Calculated properties

- Ta₃W₁₃ (space group Amm2), pressurized to 7.5 GPa: PBEsol DOS near EF (about ±0.4 eV) 0.405 states/eV per atom
- Ta2Sn3S10 (space group P-3m1): HSE06+D3(BJ) DOS near EF (about ±0.4 eV) 0.189 states/eV per atom
- FeCo2NiPd (space group P1): r2SCAN DOS near EF (about ±0.4 eV) 0.861 states/eV per atom, spin polarisation of the electronic states near the Fermi level -70.30 %, largest local magnetic moment (spin contribution) 2.917 μ_B
- Zr8Zn4InGa3 (space group Immm), -4.5% biaxial strain in the (010) plane: MS0 DOS near EF (about ±0.4 eV) 0.682 states/eV per atom
- Fe3Pt8 (space group C2/m): r2SCAN DOS near EF (about ±0.4 eV) 0.743 states/eV per atom, spin polarisation of the electronic states near the Fermi level -17.94 %, shear modulus (VRH average) 80.42 GPa, isotropic Young's modulus in the Voigt–Reuss–Hill (VRH) scheme 216.9 GPa, largest local magnetic moment (spin contribution) 3.506 μ_B, polycrystalline Poisson's ratio ν (Hill average) 0.349
- ZrNbSn₂Te₈ (space group Pm): vdW-DF (remark: doubtful: the average over energy may be far from the value at the Fermi level itself, and can even change the other way) DOS near EF (about ±0.4 eV) 0.481 states/eV per atom
- Ti2Se3Te (space group P-6m2), -2.4% uniaxial strain along [0001]: r2SCAN+D3(BJ) DOS near EF (about ±0.4 eV) 0.542 states/eV per atom, uniaxial stress (tension positive) -1.070 GPa
- RuNi₆Cu₅ (space group Immm): r2SCAN DOS near EF (about ±0.4 eV) 0.868 states/eV per atom, spin polarisation of the electronic states near the Fermi level -39.64 %, largest local magnetic moment (spin contribution) 1.428 μ_B
- TiAu₄ (space group Pnma): rMS-RPBEl DOS near EF (about ±0.4 eV) 0.408 states/eV per atom
- RuCo₂Ni₂Si₁₀ (space group R3m), under biaxial strain of -1.2% in the (0001) plane: HISS DOS near EF (about ±0.4 eV) 0.187 states/eV per atom
- TaNb10 (space group C2/m), at 10 GPa: AM05 DOS near EF (about ±0.4 eV) 1.337 states/eV per atom
- WHfS₂Te₂ (space group P3̄m1): mBEEF DOS near EF (about ±0.4 eV) 0.450 states/eV per atom
- Ti₄NbW₃Cu₄ (space group Amm2): r2SCAN DOS near EF (about ±0.4 eV) 0.639 states/eV per atom, ΔE vs. I4mm order 2.169 meV atom⁻¹
- Ca₂LaYIn₄Si₄ (space group C2/m): r2SCAN DOS near EF (about ±0.4 eV) 0.350 states/eV per atom
- CoPtNi₂Si₄ (space group Fmm2), ordered, space group I4mm, 100% unlike pairs: LDA DOS near EF (about ±0.4 eV) 0.410 states/eV per atom
- MoRu₁₂ (space group Im3̄), under biaxial strain of +0.75% in the (001) plane: PBEsol DOS near EF (about ±0.4 eV) 1.117 states/eV per atom, E_strain 2.337 meV atom⁻¹, mean in-plane normal stress in the tension-positive convention 4.054 GPa
- U₂RuGa₈ (space group P4/mmm), +0.8% uniaxial deformation along [001]: PBEsol (remark: not the ground state) DOS near EF (about ±0.4 eV) 1.171 states/eV per atom, spin polarisation of the electronic states near the Fermi level 35.04 %, E_strain 0.388 meV atom⁻¹, uniaxial stress (tension positive) 1.028 GPa
- HfTa₃Nb₃C₇ (space group R3m): PBEsol DOS near EF (about ±0.4 eV) 0.312 states/eV per atom
- copper molybdate (CuMoO₄) (space group P4/nbm): PBEsol DOS near EF (about ±0.4 eV) 0.663 states/eV per atom, spin polarisation of the electronic states near the Fermi level -52.10 %, largest local magnetic moment (spin contribution) 0.559 μ_B
- HfNb₃O₈ (space group R3̄m), under biaxial strain of +2% in the (0001) plane: MS-B86bl DOS near EF (about ±0.4 eV) 0.614 states/eV per atom
- r-TiAl₂, under biaxial strain of +3% in the (001) plane: PBEsol DOS near EF (about ±0.4 eV) 0.477 states/eV per atom, E_strain 19.10 meV atom⁻¹, mean in-plane normal stress in the tension-positive convention 6.228 GPa
- Ge₉C₇ (space group P3m1): HSE06 DOS near EF (about ±0.4 eV) 0.185 states/eV per atom
- Mo₄Co₄SiGe₃ (space group P4̄3m): r2SCAN DOS near EF (about ±0.4 eV) 0.843 states/eV per atom, spin polarisation of the electronic states near the Fermi level 69.39 %, largest local magnetic moment (spin contribution) 1.008 μ_B
- GaMnIr₂ (space group P4/mmm), collinear up-up-down state: PBEsol DOS near EF (about ±0.4 eV) 0.501 states/eV per atom, spin polarisation of the electronic states near the Fermi level 22.18 %, largest local magnetic moment (spin contribution) 3.406 μ_B, ΔE vs. the calculation with initially parallel spins 23.97 meV per Mn atom
- Ge₅Te₆ (space group R3̄m): rev-vdW-DF2 DOS near EF (about ±0.4 eV) 0.513 states/eV per atom
- C₈H₆N₂O₂Te₄ (space group P1̄), under biaxial strain of -1.5% in the (010) plane: LDA DOS near EF (about ±0.4 eV) 0.097 states/eV per atom
- Ti₅Cu₆Al (space group Immm), under biaxial strain of +1.6% in the (010) plane: r2SCAN DOS near EF (about ±0.4 eV) 0.684 states/eV per atom, spin polarisation of the electronic states near the Fermi level 16.17 %, largest local magnetic moment (spin contribution) 0.959 μ_B, E_strain 2.781 meV atom⁻¹, mean in-plane normal stress in the tension-positive convention 1.840 GPa
- manganese ditelluride (MnTe₂) (space group Fd3̄m): LDA (VWN) DOS near EF (about ±0.4 eV) 0.677 states/eV per atom, largest local magnetic moment (spin contribution) 3.108 μ_B [experiment: MnTe2 (cubic, Pa-3): ordered moment = 5 μB (for Mn, 4.2 K)]
- OsSn2 (space group Fmmm): PBEsol DOS near EF (about ±0.4 eV) 0.694 states/eV per atom
- MnFe8Ni3 (space group Pmmm), at 5 GPa: HSE03 DOS near EF (about ±0.4 eV) 0.323 states/eV per atom, spin polarisation of the electronic states near the Fermi level -23.70 %, largest local magnetic moment (spin contribution) 3.880 μ_B
- Li2MgNi3H9 (space group P-3m1): rSCAN DOS near EF (about ±0.4 eV) 0.133 states/eV per atom
- W2Ir6SiGe3 (space group I4mm): LDA DOS near EF (about ±0.4 eV) 0.531 states/eV per atom